DFT results

## adsorbed F atom on the Pd(111) surface, F at 1.7 at./nm², strongest binding site
r2SCAN+rVV10 on rescaled rev-vdW-DF2 geometries results
remark: the same calculation in rev-vdW-DF2 missed its lab check on pure metals
F adsorption energy relative to gas-phase HF − ½ H2, negative when exothermic: 0.27 eV

## F/ZrSi2(021) (Si-terminated surface), c < a < b setting, F coverage 1.6 nm⁻², lowest-energy site
RPBE on rescaled rev-vdW-DF2 geometries results
remark: the same calculation in rev-vdW-DF2 missed its lab check on pure metals
F adsorption energy relative to gas-phase HF − ½ H2, negative when exothermic: -1.15 eV

## clean AlAs(110), reaction P2(g) → P2* (adsorption of a growth species), 1.36 nm² cell
rev-vdW-DF2//r2SCAN+rVV10 results
remark: not checked against measurements
adsorption energy (negative if bound): -1.16 eV

## atomic O on the Si/Ti-terminated TiSi(210) surface, axes b < c < a, 1.0 O atoms/nm², most stable site
BEEF-vdW on rescaled rev-vdW-DF2 geometries results
remark: the same calculation in rev-vdW-DF2 missed its lab check on pure metals
O adsorption energy E_ads referenced to gas-phase H2O minus H2 (negative values are exothermic): -1.50 eV

## one H2 molecule on defect-free suspended single-layer 1H-WS2
r2SCAN+rVV10 results
remark: r2SCAN+rVV10 missed its lab check on the few such cases measured
energy of the physisorbed state relative to the separated adsorbate and surface: -0.034 eV

## adsorbate-free InP(111)A in its (2×2) phase, reaction As2(g) → As2* (adsorption of a growth species), 1.80 nm² simulation cell
r2SCAN+rVV10 results
remark: not checked against measurements
adsorption energy E_ads (negative if bound): -1.51 eV